Simulation summary

Ba3Y2O5 [I4/mmm] was studied in r²SCAN+rVV10, where its bulk modulus equals 46 GPa.